Computed values

ordered Ba₂ZnSb₀.₅As₀.₅Bi (space group Cm) by AM05 (remark: doubtful: it includes the strain energy of another functional's geometry) → enthalpy of formation -0.80 eV per atom
PbSi₄O₉ (space group C2) by r2SCAN → enthalpy of formation -2.72 eV per atom
CaGaPO (space group P3m1) by TM → enthalpy of formation -1.66 eV per atom
ordered Cd₀.₅Zn₀.₅S₀.₈₇₅Se₀.₁₂₅ (space group P3m1) by r2SCAN-L (remark: doubtful: it includes the strain energy of another functional's geometry) → enthalpy of formation -0.81 eV per atom